Simulation summary

r2SCAN meta-GGA predicts that the (111) surface of ErP (space group Fm-3m) (ending in half a plane of Er over P) has an outward displacement of the outermost Er atoms relative to the slab centre of -0.42 Å.